Simulation summary

Crystal  Space group  System  Theory  DOS within ~0.2 eV of EF [states/eV per atom]  DOS spin polarization near EF [%]  Maximum site-projected spin moment [Bohr magnetons]  E_strain [meV/atom]  Average in-plane stress (tensile positive) [GPa]
Fe4Co2PtNi  C2/m  -1% biaxial strain parallel to (001)  DFT (PBE)  0.868  -58.89  2.646  3.327  -4.339